Computed values

With PET-MAD-S 1.6 (machine-learned potential), we obtain for rock-salt BN (remark: doubtful: it includes the strain energy of another functional's geometry) an energy difference ΔE with respect to the P63/mmc phase of 1919 meV per atom. Calculations on hexagonal NNb [P63mc, hexagonal] with DFT (LDA) (remark: doubtful: it includes the strain energy of another functional's geometry) yield an energy difference ΔE with respect to the P63/mmc phase of 476.2 meV per atom.